Si at the Ga position complexed with Si at the Ga position in GaP (gallium phosphide) (charge 0, atom: P with 2 Si at 2.25 to 2.28 Å and 2 Ga at 2.39 Å, 2.3 Å from the defect) was studied in PBEsol ΔSCF on r²SCAN geometries (remark: such values missed their lab check, which had only other elements; one k-point can split like atoms by about 0.3 eV), where its ΔBE(P 2p) vs. defect-free bulk equals 0.26 eV.

Sn at the In position complexed with a vacant P site in InP (indium phosphide) (charge +2, atom: P with 3 In at 2.57 to 2.59 Å and 1 Sn at 2.61 Å, 2.6 Å from the defect) was studied in PBEsol ΔSCF on r²SCAN geometries (remark: such values missed their lab check, which had only other elements; one k-point can split like atoms by about 0.3 eV), where its ΔBE(P 2p) vs. defect-free bulk equals 0.46 eV.